Simulation summary

With r²SCAN+rVV10, we obtain for RbClF4 [No. 140] a theoretical direct gap Eg^dir of 4.11 eV.
With GGA-PBE, we obtain for MnOF [No. 92] a theoretical direct gap Eg^dir of 0.54 eV.
With r²SCANh, we obtain for chalcopyrite CdGeP2 [I-42d] a theoretical direct gap Eg^dir of 1.79 eV and a crystallographic density Dx of 4.59 g/cc. When it is measured, the band gap is 1.8 eV (0 K) and the density is 4.48 g/cm³ (chalcopyrite).
With HSE, we obtain for LaTeCl [P4/nmm] a theoretical direct gap Eg^dir of 1.20 eV.